Relaxed structures from a DFT study of the reaction Si-O + HBr → Si-Br + H-O of one molecule with one Si-O bond in amorphous Si4O5N2

They can include metastable forms, forms that only their symmetry keeps from distorting, and reference structures, such as a clean host or a free molecule. Many lattices were held, and may come from another functional. Learned potentials proposed many of the starting structures, and made any amorphous part.

A cell of the film with the gas or its products, at a minimum along the reaction's path (1 Br, 1 H, 20 N, 50 O and 40 Si atoms), relaxed in r2SCAN+rVV10:
112
Lattice="11.6007 0.2662 -0.1371 0.2662 11.3805 0.1104 -0.1371 0.1104 11.2703" pbc="T T T"
O 8.366 3.126 0.296
N 5.751 4.067 0.441
O 10.571 6.444 0.512
Si 4.741 7.891 0.467
Si 4.124 3.424 0.602
O 5.851 6.724 0.604
O 3.053 4.632 0.673
Si 2.237 6.023 0.844
O 3.295 7.242 0.79
O 10.106 9.209 1.012
Si 4.363 10.671 1.111
Si 7.146 3.516 1.297
N 8.77 0.217 1.523
O 4.809 9.161 1.456
N 0.148 0.688 1.573
O 5.222 0.207 1.66
O 2.941 11.116 1.729
O 4.065 2.585 1.977
Si 11.093 6.019 1.965
Si 10.227 0.93 2.177
O 10.747 4.43 2.18
Si 9.404 10.041 2.219
N 6.689 2.231 2.282
O 8.037 4.472 2.35
N 1.221 5.976 2.287
Si 1.493 0.15 2.595
Si 5.166 1.546 2.561
Si 7.893 1.149 2.775
N 9.4 2.146 2.995
Si 9.439 3.859 2.978
O 10.155 6.856 2.977
O 10.655 10.794 3.2
N 8.697 9.123 3.442
O 1.839 1.324 3.632
O 1.463 10.178 3.606
H 6.878 4.832 3.727
O 2.159 3.913 3.798
Si 1.747 5.472 3.878
O 4.628 1.146 4.014
O 6.24 8.69 4.031
N 7.519 11.53 3.985
Si 9.692 7.912 4.095
Si 7.327 9.951 4.308
Si 11.722 10.158 4.329
O 9.644 4.434 4.482
Br 5.663 4.673 4.489
O 2.99 6.324 4.49
Si 1.888 2.569 4.67
N 11.213 8.587 4.742
N 0.442 5.622 5.05
Si 11.057 4.502 5.277
O 8.906 7.191 5.301
N 0.375 2.766 5.425
O 11.585 11.235 5.508
Si 4.263 1.075 5.553
Si 5.862 8.496 5.617
O 4.283 8.268 5.768
N 3.116 2.338 5.88
Si 3.295 7.02 5.942
Si 0.348 7.122 5.944
N 6.744 9.907 6.006
O 3.65 11.121 6.052
O 1.839 7.61 6.378
O 5.57 1.032 6.521
O 6.583 7.301 6.485
Si 8.173 7.239 6.766
N 10.735 4.34 6.959
O 3.925 6.009 7.046
Si 0.056 2.639 7.135
Si 11.657 11.29 7.119
N 11.021 7.205 7.236
Si 6.731 11.137 7.16
O 11.055 1.447 7.449
Si 2.913 2.573 7.574
O 8.749 8.518 7.618
Si 3.114 10.991 7.582
N 8.62 5.887 7.69
O 10.766 10.096 7.719
O 1.556 10.641 7.664
O 8.23 11.602 7.68
Si 10.322 5.701 7.834
O 6.235 4.67 7.864
O 1.394 2.994 7.966
Si 4.68 5.072 8.133
Si 10.319 8.579 8.071
O 3.884 3.686 8.169
O 3.902 9.784 8.287
N 3.146 1.069 8.363
Si 7.647 4.889 8.643
N 6.322 10.692 8.852
O 8.528 3.556 8.995
Si 7.89 11.272 9.267
O 10.76 5.605 9.386
Si 4.893 10.057 9.545
O 4.663 5.724 9.638
N 10.659 8.339 9.759
O 7.753 1.265 9.985
O 8.818 10.2 10.034
Si 2.957 1.102 10.078
O 7.266 5.61 10.071
Si 8.744 2.511 10.229
O 4.963 8.607 10.268
Si 11.17 6.813 10.38
O 1.354 1.07 10.469
O 10.306 2.044 10.465
O 11.319 10.895 10.624
O 3.562 2.484 10.697
Si 10.205 9.709 10.702
N 4.087 11.08 10.705
Si 5.819 5.624 10.799
O 1.151 6.405 10.829
Si -0.096 0.755 11.088

A cell of the film after the reaction (1 Br, 1 H, 20 N, 50 O and 40 Si atoms), relaxed in r2SCAN+rVV10:
112
Lattice="11.6007 0.2662 -0.1371 0.2662 11.3805 0.1104 -0.1371 0.1104 11.2703" pbc="T T T"
O 8.275 2.944 0.295
Si 4.729 7.802 0.413
N 5.737 3.993 0.491
O 5.87 6.671 0.547
Si 4.107 3.36 0.617
O 10.591 6.459 0.567
O 3.038 4.571 0.714
Si 2.241 5.972 0.907
O 3.32 7.179 0.879
Si 4.377 10.647 1.037
O 10.074 9.197 1.056
O 4.882 9.127 1.342
Si 7.14 3.433 1.351
O 5.248 0.215 1.538
N 0.143 0.614 1.574
O 2.967 11.041 1.719
N 8.978 11.582 1.753
O 4.051 2.53 2.002
Si 11.084 6.05 2.037
Si 10.222 0.9 2.198
O 10.759 4.46 2.237
O 8.057 4.424 2.312
N 1.223 5.97 2.34
Si 9.381 10.016 2.276
N 6.683 2.201 2.428
Si 5.158 1.481 2.546
Si 1.501 0.074 2.578
H 5.812 9.274 2.742
Si 7.95 1.193 2.967
N 9.463 2.165 3.006
Si 9.439 3.875 3.001
O 10.119 6.878 3.044
O 10.658 10.746 3.235
N 8.612 9.11 3.484
O 1.841 1.263 3.604
O 5.923 9.651 3.627
O 1.467 10.105 3.589
O 2.148 3.858 3.788
Si 1.753 5.419 3.91
Br 6.234 6.687 3.948
O 4.637 0.971 3.968
N 7.551 0.288 4.25
Si 9.633 7.919 4.183
Si 7.336 10.117 4.314
Si 11.739 10.114 4.348
O 9.638 4.423 4.522
O 3.024 6.226 4.519
Si 1.889 2.505 4.648
N 11.192 8.563 4.794
N 0.448 5.584 5.075
Si 11.064 4.462 5.298
N 0.384 2.72 5.421
O 8.889 7.234 5.44
Si 4.2 0.888 5.494
O 11.671 11.192 5.533
Si 5.931 8.13 5.666
N 3.15 2.242 5.826
O 4.329 8.186 5.809
N 6.806 9.6 5.895
Si 3.314 6.944 5.959
Si 0.354 7.086 5.967
O 3.465 11.026 5.988
O 1.862 7.563 6.369
O 5.492 0.692 6.462
O 6.588 7.226 6.878
Si 8.204 7.199 6.936
N 10.783 4.295 6.988
Si 0.092 2.59 7.135
O 3.95 5.921 7.05
Si 6.726 10.848 7.087
Si 11.66 11.242 7.147
N 11.061 7.162 7.284
O 11.074 1.408 7.459
Si 2.958 2.494 7.519
Si 3.065 10.914 7.561
O 8.206 11.379 7.601
O 10.751 10.055 7.729
O 6.29 4.581 7.846
N 8.689 5.811 7.768
O 8.783 8.462 7.783
O 1.523 10.564 7.78
O 1.452 2.948 7.929
Si 10.386 5.645 7.89
O 3.961 3.573 8.12
Si 4.731 4.975 8.115
Si 10.371 8.535 8.132
O 3.896 9.709 8.206
N 3.146 0.996 8.325
Si 7.687 4.791 8.661
N 6.331 10.474 8.803
O 8.55 3.452 9.008
Si 7.881 11.12 9.203
O 10.827 5.556 9.443
Si 4.857 9.943 9.483
O 4.686 5.591 9.635
N 10.715 8.299 9.812
O 7.727 1.144 9.875
Si 2.942 1.048 10.037
O 7.284 5.483 10.095
O 8.824 10.124 10.055
Si 8.701 2.379 10.225
O 4.829 8.483 10.191
Si 11.206 6.776 10.435
O 1.343 1.015 10.455
O 10.269 1.94 10.488
O 11.329 10.823 10.642
N 4.072 11.008 10.636
O 3.549 2.415 10.706
Si 10.206 9.654 10.743
Si 5.833 5.515 10.805
O 1.185 6.373 10.882
Si -0.102 0.687 11.092

A cell of the film with the gas or its products, at a minimum along the reaction's path (1 Br, 1 H, 20 N, 50 O and 40 Si atoms), relaxed in r2SCAN+rVV10:
112
Lattice="11.5754 -0.0399 0.2041 -0.0436 11.2367 -0.0769 0.205 -0.0752 11.602" pbc="T T T"
N 1.097 5.146 0.28
O 4.739 6.034 0.343
Si 11.434 6.292 0.268
O 3.142 8.777 0.31
O 0.607 7.764 0.391
O 8.903 8.015 0.444
O 8.881 1.262 0.519
Si 10.341 0.559 0.693
O 6.255 0.959 1.02
Si 1.914 8.311 1.243
O 6.049 8.823 1.395
N 10.241 5.977 1.537
Si 2.363 0.098 1.768
Si 4.096 6.033 1.839
Si 1.77 5.399 1.909
Si 9.413 7.49 1.894
O 11.057 3.148 2.015
N 2.594 6.908 1.973
N 1.429 9.819 2.01
O 3.898 11.077 2.035
N 3.213 4.487 2.18
N 10.921 0.384 2.311
Si 5.249 0.804 2.294
N 1.856 1.658 2.437
O 10.441 8.693 2.42
Si 10.65 4.649 2.607
Si 0.129 1.898 2.669
O 4.598 2.238 2.69
O 5.287 6.67 2.735
Si 6.38 7.88 2.674
Si 11.385 9.998 2.74
N 8.048 7.336 2.909
Si 3.129 2.898 2.952
N 0.556 5.297 3.11
O 6.102 0.129 3.471
O 9.593 4.297 3.813
N 6.459 8.748 4.174
O 11.491 10.119 4.356
N 11.369 2.345 4.511
Si 7.999 8.023 4.502
N 2.68 3.074 4.606
O 9.052 9.222 4.649
Si 6.174 10.349 4.643
Br 6.121 4.166 4.697
Si 0.495 5.831 4.737
O 8.643 1.937 4.796
Si 9.804 3.071 4.88
Si 1.067 3.001 5.267
O 10.579 6.496 5.303
Si 10.28 9.949 5.385
N 1.318 7.117 5.512
O 4.901 10.391 5.636
O 7.326 11.012 5.584
O 0.639 4.523 5.677
O 8.052 7.005 5.756
Si 8.494 0.85 6.015
H 6.388 4.699 6.005
O 9.932 0.112 6.096
O 4.461 1.652 6.103
Si 3.263 2.709 6.194
O 9.758 3.568 6.437
Si 11.306 7.492 6.397
O 10.692 8.956 6.565
N 1.639 2.288 6.724
Si 4.744 0.272 6.861
Si 1.849 7.188 7.143
O 2.587 8.606 7.209
O 3.761 3.81 7.281
Si 7.968 6.698 7.332
N 8.359 1.563 7.563
O 7.145 5.313 7.587
O 3.389 11.062 7.594
O 2.778 6.073 7.762
N 0.247 7.241 7.812
O 5.938 0.425 7.946
Si 9.501 2.828 7.879
O 7.092 7.894 7.944
O 9.361 6.575 8.137
Si 3.385 9.565 8.173
Si 0.974 2.442 8.298
O 10.92 2.329 8.449
O 6.276 2.976 8.448
Si 2.953 4.625 8.424
O 4.92 9.09 8.357
Si 6.959 1.502 8.553
Si 7.176 4.258 8.839
O 8.741 3.792 8.963
N 1.496 3.913 9.045
Si 5.849 7.938 8.952
Si 10.531 7.199 9.121
O 1.565 1.225 9.227
O 4.985 6.604 9.176
O 2.737 9.595 9.628
O 9.843 8.59 9.675
N 3.627 4.659 10.014
O 7.3 1.28 10.123
O 6.525 4.854 10.194
Si 5.03 5.514 10.398
O 10.953 6.289 10.409
O 6.453 8.094 10.443
Si 2.127 4.104 10.685
Si 1.649 1.265 10.844
Si 3.468 10.021 10.996
O 5.09 10.243 11.002
Si 9.289 9.226 11.075
N 7.824 10.157 11.231
O 2.324 2.652 11.348
O 11.664 1.305 11.491
Si 6.357 9.311 11.478
N 2.58 0.088 11.637
Si 7.671 0.614 11.551
O 10.452 10.224 11.597

A cell of the film after the reaction (1 Br, 1 H, 20 N, 50 O and 40 Si atoms), relaxed in r2SCAN+rVV10:
112
Lattice="11.5754 -0.0399 0.2041 -0.0436 11.2367 -0.0769 0.205 -0.0752 11.602" pbc="T T T"
N 1.062 5.152 0.319
Si 11.417 6.298 0.259
O 3.13 8.768 0.256
O 8.893 1.272 0.431
O 4.805 6.112 0.362
O 0.6 7.764 0.377
O 8.919 8.022 0.412
Si 10.354 0.575 0.638
O 6.261 0.957 0.961
Si 1.913 8.324 1.211
O 6.076 8.815 1.38
N 10.217 5.987 1.513
Si 2.363 0.102 1.706
Si 4.114 6.056 1.843
Si 1.776 5.441 1.91
Si 9.412 7.505 1.872
O 11.042 3.166 2.015
N 2.612 6.939 1.961
N 1.418 9.836 1.956
O 3.897 11.078 1.987
N 3.214 4.508 2.116
Si 5.248 0.812 2.234
N 10.899 0.404 2.269
N 1.833 1.654 2.348
O 10.428 8.718 2.398
O 4.587 2.247 2.605
Si 10.649 4.674 2.594
Si 0.118 1.905 2.654
Si 6.4 7.884 2.671
Si 11.377 10.023 2.695
O 5.307 6.673 2.758
Si 3.11 2.898 2.854
N 8.066 7.345 2.9
N 0.546 5.359 3.079
O 6.124 0.142 3.401
O 9.609 4.345 3.824
N 6.498 8.77 4.156
O 11.499 10.155 4.308
N 11.362 2.343 4.51
N 2.607 3.019 4.474
Si 8.025 8.018 4.502
Si 6.194 10.376 4.584
Si 0.493 5.888 4.7
O 9.096 9.187 4.723
O 8.617 2.006 4.787
Si 9.816 3.108 4.88
Si 1.084 3.041 5.233
O 10.629 6.634 5.291
Br 4.909 4.672 5.357
Si 10.326 9.978 5.379
N 1.396 7.123 5.476
O 4.901 10.429 5.543
O 7.334 11.043 5.535
O 0.575 4.556 5.596
O 8.045 6.957 5.718
O 9.937 0.15 6.046
Si 8.496 0.881 5.97
O 4.449 1.693 6.01
Si 3.443 2.962 6.024
O 9.746 3.592 6.443
Si 11.424 7.576 6.392
O 10.862 9.061 6.578
N 1.784 2.558 6.723
Si 4.687 0.308 6.756
Si 1.956 7.063 7.091
O 2.858 8.369 7.242
Si 8.034 6.676 7.301
N 8.363 1.563 7.54
O 2.795 5.779 7.538
O 3.364 10.974 7.465
O 7.245 5.308 7.634
O 3.884 3.439 7.769
N 0.369 7.252 7.801
O 5.866 0.504 7.868
Si 9.528 2.816 7.869
O 7.173 7.874 7.939
H 4.86 3.299 8.024
O 9.469 6.604 8.052
Si 3.496 9.511 8.121
Si 1.038 2.509 8.269
O 10.982 2.329 8.367
O 6.288 3.006 8.434
O 5.056 9.155 8.366
Si 6.954 1.488 8.502
Si 2.942 4.574 8.562
Si 7.235 4.28 8.868
Si 5.921 7.936 8.931
O 8.767 3.726 9.011
N 1.469 3.941 9.148
Si 10.612 7.203 9.08
O 1.63 1.269 9.173
O 4.992 6.629 9.153
O 9.904 8.584 9.645
O 2.804 9.586 9.555
O 7.27 1.259 10.068
N 3.594 4.762 10.125
O 6.509 4.847 10.198
Si 5.044 5.581 10.424
O 10.982 6.279 10.376
O 6.505 8.055 10.437
Si 1.681 1.272 10.796
Si 2.109 4.119 10.775
Si 3.493 10.008 10.944
Si 9.322 9.224 11.034
O 5.118 10.21 10.985
N 7.847 10.148 11.186
O 11.689 1.308 11.431
O 2.361 2.643 11.357
Si 7.676 0.604 11.497
Si 6.389 9.287 11.459
N 2.603 0.078 11.57
O 10.474 10.233 11.557

A cell of the film with the gas or its products, at a minimum along the reaction's path (1 Br, 1 H, 20 N, 50 O and 40 Si atoms), relaxed in r2SCAN+rVV10:
112
Lattice="11.6007 0.2662 -0.1371 0.2662 11.3805 0.1104 -0.1371 0.1104 11.2703" pbc="T T T"
O 8.38 3.092 0.325
Si 4.835 7.882 0.402
N 5.8 4.066 0.497
Si 4.166 3.412 0.588
O 3.075 4.598 0.63
O 10.651 6.389 0.57
O 5.983 6.76 0.58
O 3.416 7.183 0.74
Si 2.31 6.006 0.847
O 10.026 9.151 1.035
Si 4.345 10.667 1.105
O 4.949 9.187 1.339
Si 7.197 3.515 1.36
N 0.152 0.718 1.599
N 9.015 11.583 1.646
O 5.183 0.233 1.651
O 2.911 11.058 1.783
O 4.095 2.619 1.988
Si 11.188 5.996 2.029
Si 10.217 0.911 2.177
Si 9.363 10.013 2.238
N 6.709 2.233 2.337
O 10.815 4.416 2.266
N 1.333 5.966 2.328
O 8.092 4.46 2.384
Si 1.496 0.251 2.638
Si 5.179 1.562 2.557
Si 7.901 1.132 2.812
N 9.415 2.123 3.025
Si 9.472 3.849 3.027
O 10.262 6.879 3.011
O 10.649 10.74 3.144
Br 2.922 8.436 3.259
O 2.009 1.45 3.55
N 8.714 9.085 3.495
O 2.181 3.896 3.783
Si 1.843 5.45 3.945
O 1.339 10.573 3.928
O 4.705 1.192 4.03
N 7.529 11.482 3.995
Si 9.76 7.906 4.134
O 6.241 8.655 4.088
H 3.341 9.371 4.252
Si 7.346 9.912 4.344
Si 11.584 10.262 4.438
O 9.699 4.401 4.538
Si 1.964 2.583 4.689
O 3.163 6.01 4.728
N 11.258 8.624 4.805
N 0.496 5.635 5.067
Si 11.126 4.499 5.299
O 9.012 7.142 5.337
N 0.454 2.754 5.465
Si 4.357 1.094 5.565
O 11.087 11.269 5.593
Si 5.931 8.444 5.689
N 3.188 2.332 5.901
O 4.371 8.165 5.921
Si 0.413 7.136 5.972
N 6.787 9.875 6.049
O 3.806 11.097 6.031
Si 3.373 6.91 6.07
O 1.922 7.562 6.402
O 5.666 1.057 6.528
O 6.693 7.243 6.501
Si 8.281 7.22 6.796
N 10.822 4.357 6.987
Si 11.584 11.339 7.126
Si 0.145 2.666 7.183
O 3.982 5.96 7.215
Si 6.768 11.126 7.177
N 11.114 7.218 7.289
O 1.55 10.705 7.26
O 11.136 1.491 7.546
Si 3.107 10.989 7.502
Si 2.982 2.562 7.592
O 8.844 8.535 7.605
O 8.263 11.562 7.728
N 8.72 5.891 7.752
O 6.337 4.658 7.883
Si 10.423 5.709 7.879
O 10.891 10.113 7.909
O 1.491 3.063 7.99
Si 10.395 8.581 8.127
O 4.038 3.578 8.217
Si 4.782 4.995 8.216
O 3.799 9.78 8.296
N 3.106 1.031 8.35
Si 7.742 4.872 8.677
N 6.294 10.688 8.848
O 8.588 3.518 9.015
Si 7.871 11.246 9.304
O 10.855 5.581 9.429
Si 4.848 10.043 9.517
O 4.75 5.648 9.709
N 10.655 8.302 9.819
O 7.728 1.247 10.009
Si 2.941 1.078 10.072
O 7.36 5.572 10.111
O 8.8 10.174 10.067
O 4.963 8.567 10.177
Si 8.746 2.474 10.258
Si 11.217 6.796 10.434
O 1.343 1.045 10.477
O 10.3 1.989 10.484
O 3.59 2.44 10.707
Si 10.18 9.673 10.747
O 11.31 10.849 10.721
N 4.049 11.052 10.7
Si 5.921 5.6 10.848
O 1.204 6.448 10.866
Si -0.098 0.724 11.121

A cell of the film with the gas or its products, at a minimum along the reaction's path (1 Br, 1 H, 20 N, 50 O and 40 Si atoms), relaxed in r2SCAN+rVV10:
112
Lattice="11.6007 0.2662 -0.1371 0.2662 11.3805 0.1104 -0.1371 0.1104 11.2703" pbc="T T T"
O 8.487 3.179 0.219
N 5.853 4.09 0.341
Si 4.201 3.532 0.495
O 3.146 4.751 0.5
O 10.647 6.357 0.515
O 5.905 6.717 0.529
Si 4.822 7.92 0.525
Si 2.309 6.092 0.851
O 3.373 7.314 0.935
O 10.185 9.185 1.044
Si 7.259 3.556 1.21
Si 4.357 10.7 1.159
O 4.983 9.232 1.474
N 0.128 0.644 1.59
O 2.82 10.898 1.632
N 9.091 11.55 1.633
O 4.985 0.42 1.769
O 4.109 2.844 1.941
Si 11.165 5.948 1.975
N 6.781 2.203 2.07
Si 10.233 0.92 2.228
O 10.796 4.373 2.23
Si 9.477 10.015 2.249
O 8.084 4.475 2.318
N 1.302 5.899 2.285
Si 5.214 1.824 2.518
Si 1.482 0.08 2.559
Si 7.876 1.091 2.714
N 9.37 2.123 3.017
Si 9.437 3.843 2.999
O 10.25 6.826 2.973
O 10.643 10.826 3.324
N 8.773 9.075 3.448
O 1.925 1.329 3.474
O 1.426 10.186 3.657
O 2.259 3.86 3.877
Si 1.831 5.414 3.881
N 7.451 11.436 3.883
O 6.381 8.482 4.049
O 5.082 2.025 4.112
Si 9.773 7.866 4.096
Si 7.376 9.851 4.283
Br 4.376 10.618 4.276
O 3.097 6.275 4.449
Si 11.729 10.165 4.436
O 9.68 4.415 4.503
Si 1.909 2.463 4.632
N 11.27 8.558 4.767
N 0.518 5.588 5.042
Si 11.12 4.467 5.25
Si 4.469 1.131 5.284
O 8.988 7.143 5.298
N 0.391 2.689 5.369
Si 5.984 8.334 5.627
O 11.657 11.144 5.699
N 3.096 2.02 5.831
Si 3.369 6.903 5.936
O 4.396 8.139 5.858
H 3.157 10.009 5.905
Si 0.41 7.087 5.952
N 6.87 9.751 6.013
O 2.628 10.696 6.338
O 1.927 7.527 6.374
O 5.459 0.775 6.508
O 6.654 7.099 6.46
Si 8.245 7.113 6.749
N 10.861 4.325 6.941
O 3.977 5.817 6.963
Si 0.085 2.579 7.091
N 11.069 7.195 7.244
Si 6.736 10.979 7.169
Si 11.538 11.264 7.311
O 10.946 1.471 7.44
Si 2.966 2.376 7.511
N 8.725 5.765 7.638
O 8.712 8.37 7.681
O 10.551 10.07 7.728
O 8.194 11.555 7.691
O 6.318 4.537 7.781
Si 10.426 5.66 7.834
O 1.464 2.873 7.875
Si 2.771 10.844 7.924
O 3.992 3.49 8.036
Si 4.754 4.902 8.052
Si 10.281 8.521 8.098
N 3.114 0.953 8.425
O 3.789 9.711 8.423
O 1.229 10.676 8.374
Si 7.719 4.801 8.574
O 8.586 3.468 8.928
N 6.317 10.603 8.857
Si 7.877 11.232 9.287
O 10.883 5.593 9.384
O 4.729 5.626 9.526
Si 4.877 10.048 9.589
N 10.653 8.312 9.779
O 7.762 1.235 9.993
O 7.328 5.612 9.953
Si 2.989 1.121 10.133
O 8.813 10.175 10.078
Si 8.796 2.464 10.191
O 4.961 8.604 10.308
O 10.349 1.992 10.425
Si 11.231 6.813 10.394
O 1.401 1.098 10.572
O 11.336 10.869 10.638
O 3.618 2.526 10.663
Si 5.888 5.636 10.696
Si 10.221 9.69 10.723
N 4.16 11.12 10.755
O 1.216 6.557 10.861
Si -0.072 0.722 11.108

A cell of the film after the reaction (1 Br, 1 H, 20 N, 50 O and 40 Si atoms), relaxed in r2SCAN+rVV10:
112
Lattice="11.6007 0.2662 -0.1371 0.2662 11.3805 0.1104 -0.1371 0.1104 11.2703" pbc="T T T"
O 8.486 3.176 0.222
N 5.853 4.086 0.341
Si 4.201 3.527 0.489
O 3.147 4.748 0.499
O 10.651 6.365 0.516
O 5.903 6.708 0.534
Si 4.827 7.918 0.532
Si 2.312 6.091 0.85
O 3.377 7.312 0.936
O 10.181 9.193 1.043
Si 7.26 3.558 1.213
Si 4.365 10.702 1.164
O 4.982 9.231 1.482
N 0.125 0.646 1.582
O 2.827 10.913 1.628
N 9.086 11.557 1.637
O 5.004 0.417 1.768
O 4.104 2.833 1.933
Si 11.169 5.955 1.976
N 6.781 2.213 2.086
Si 10.233 0.926 2.226
O 10.799 4.379 2.231
Si 9.476 10.022 2.249
O 8.088 4.482 2.315
N 1.306 5.899 2.285
Si 5.213 1.823 2.52
Si 1.481 0.085 2.551
Si 7.877 1.098 2.723
N 9.374 2.13 3.019
Si 9.44 3.85 2.999
O 10.255 6.835 2.974
O 10.644 10.832 3.322
N 8.773 9.081 3.449
O 1.913 1.335 3.467
O 1.426 10.186 3.641
O 2.267 3.862 3.889
Si 1.835 5.416 3.882
N 7.455 11.444 3.894
O 6.38 8.486 4.049
O 5.065 2.025 4.112
Si 9.775 7.874 4.097
Si 7.375 9.856 4.285
Br 4.368 10.616 4.269
O 3.099 6.281 4.449
Si 11.736 10.172 4.43
O 9.68 4.424 4.503
Si 1.903 2.462 4.631
N 11.273 8.567 4.769
N 0.52 5.594 5.041
Si 11.121 4.475 5.25
Si 4.459 1.119 5.28
O 8.99 7.149 5.298
N 0.385 2.694 5.367
Si 5.985 8.336 5.626
O 11.675 11.157 5.69
N 3.078 1.995 5.831
Si 3.37 6.903 5.938
O 4.394 8.144 5.865
Si 0.411 7.093 5.952
N 6.869 9.752 6.013
H 3.201 9.916 5.969
O 2.649 10.619 6.343
O 1.928 7.526 6.379
O 5.451 0.773 6.504
O 6.655 7.1 6.456
Si 8.245 7.115 6.748
N 10.865 4.332 6.941
O 3.979 5.817 6.963
Si 0.076 2.58 7.087
N 11.067 7.199 7.243
Si 6.732 10.982 7.167
Si 11.531 11.274 7.3
O 10.92 1.477 7.427
Si 2.96 2.362 7.509
N 8.723 5.766 7.637
O 8.71 8.372 7.683
O 10.552 10.072 7.714
O 8.188 11.559 7.689
O 6.316 4.533 7.78
Si 10.425 5.665 7.835
O 1.456 2.851 7.878
Si 2.77 10.83 7.927
O 3.984 3.485 8.02
Si 4.751 4.896 8.05
Si 10.28 8.526 8.095
N 3.124 0.94 8.421
O 1.222 10.704 8.364
O 3.772 9.695 8.454
Si 7.716 4.801 8.572
O 8.584 3.47 8.929
N 6.313 10.603 8.855
Si 7.873 11.235 9.285
O 10.883 5.6 9.384
O 4.724 5.615 9.527
Si 4.879 10.045 9.597
N 10.654 8.318 9.777
O 7.754 1.238 9.992
O 7.324 5.612 9.95
Si 2.993 1.117 10.13
O 8.815 10.182 10.073
Si 8.793 2.464 10.19
O 4.981 8.604 10.319
O 10.346 1.99 10.418
Si 11.233 6.819 10.394
O 1.404 1.098 10.567
O 11.339 10.869 10.633
O 3.62 2.526 10.651
Si 5.886 5.632 10.696
Si 10.221 9.695 10.721
N 4.168 11.121 10.76
O 1.219 6.56 10.861
Si -0.072 0.723 11.101

A cell of the film with the gas or its products, at a minimum along the reaction's path (1 Br, 1 H, 20 N, 50 O and 40 Si atoms), relaxed in r2SCAN+rVV10:
112
Lattice="11.6007 0.2662 -0.1371 0.2662 11.3805 0.1104 -0.1371 0.1104 11.2703" pbc="T T T"
O 8.268 2.922 0.227
N 5.724 4.02 0.516
O 10.61 6.389 0.491
Si 4.765 7.87 0.466
O 5.841 6.674 0.605
Si 4.092 3.4 0.714
O 3.095 4.657 0.796
O 3.294 7.272 0.788
Si 2.257 6.034 0.875
O 10.151 9.162 1.013
Si 4.415 10.651 1.112
Si 7.16 3.451 1.299
O 4.874 9.143 1.449
N 0.176 0.604 1.571
N 9.054 11.55 1.644
O 5.255 0.201 1.674
O 2.984 11.07 1.727
Si 11.115 5.977 1.955
O 4.09 2.568 2.094
Si 10.254 0.88 2.177
O 8.1 4.426 2.246
O 10.796 4.385 2.178
Si 9.436 9.994 2.214
N 1.235 5.972 2.305
N 6.713 2.217 2.365
Si 1.518 0.07 2.584
Si 5.2 1.506 2.62
Si 7.926 1.111 2.793
Si 9.455 3.827 2.943
N 9.434 2.107 2.984
O 10.157 6.805 2.951
O 10.676 10.75 3.216
N 8.713 9.073 3.422
O 1.849 1.234 3.643
O 1.489 10.083 3.571
O 2.131 3.837 3.769
Si 1.761 5.406 3.876
O 6.258 8.637 3.965
N 7.547 11.484 3.998
O 4.657 1.066 4.061
Si 9.697 7.854 4.074
Si 7.342 9.898 4.272
Si 11.756 10.086 4.316
O 9.642 4.4 4.45
O 3.045 6.196 4.501
Si 1.869 2.5 4.655
N 11.213 8.526 4.722
N 0.456 5.561 5.042
Si 11.05 4.451 5.251
O 8.923 7.125 5.282
N 0.354 2.703 5.404
Si 5.862 8.429 5.543
O 11.689 11.147 5.513
Si 4.235 1.011 5.583
O 4.277 8.241 5.671
N 3.095 2.285 5.88
Si 3.3 6.995 5.91
Si 0.346 7.064 5.921
N 6.721 9.835 5.958
O 3.621 11.075 6.097
O 1.839 7.584 6.315
O 6.588 7.229 6.4
O 5.572 0.955 6.547
Si 8.174 7.177 6.737
N 10.703 4.283 6.926
Si -0.001 2.568 7.106
O 3.964 6.089 7.068
Si 6.75 11.021 7.136
Si 11.665 11.228 7.125
N 11.031 7.138 7.217
O 10.988 1.378 7.409
Si 2.849 2.561 7.567
O 8.761 8.455 7.586
Si 3.106 10.981 7.641
O 8.273 11.455 7.584
N 8.615 5.848 7.7
O 10.771 10.024 7.696
O 6.226 4.722 7.795
Si 10.32 5.64 7.822
O 1.551 10.633 7.759
O 1.32 2.904 7.966
H 5.852 1.937 8.054
O 3.742 3.778 8.074
Si 4.665 5.087 8.124
Si 10.333 8.507 8.059
O 3.932 9.786 8.317
N 3.155 1.082 8.388
Si 7.638 4.834 8.639
N 6.398 10.611 8.835
O 8.608 3.541 8.98
Si 8.032 11.106 9.19
O 10.801 5.548 9.362
Br 5.848 2.294 9.454
Si 4.951 10.035 9.556
O 4.651 5.655 9.66
N 10.734 8.28 9.741
O 8.347 1.001 9.85
O 8.768 9.916 9.999
Si 2.961 1.078 10.114
O 7.24 5.5 10.087
Si 8.883 2.468 10.191
O 4.999 8.581 10.269
O 1.367 0.9 10.444
Si 11.219 6.748 10.361
O 10.474 2.196 10.539
O 11.19 10.922 10.582
Si 10.207 9.628 10.689
N 4.161 11.081 10.709
Si 5.799 5.548 10.828
O 1.196 6.336 10.83
O 3.361 2.477 10.863
Si -0.087 0.726 11.088
